{"compound": "N2(ads) on Si0.5Ge0.5(100)-(2×1)-H, with two H per dimer, one on each atom", "system": "not dissociated, surface concentration 0.82E14 cm-2", "method": "r²SCAN+rVV10", "remark": "one random arrangement of the alloy", "E_def,surf [eV]": 0.00, "molecular deformation energy on adsorption [eV]": 0.00, "interaction energy between the deformed adsorbate and the deformed surface [eV]": -0.12, "adsorption energy contribution from nonlocal vdW correlation [eV]": -0.09, "zero-point energy change upon adsorption (ΔZPE) [eV]": 0.02, "largest harmonic wavenumber of the adsorbed species [1/cm]": 2421}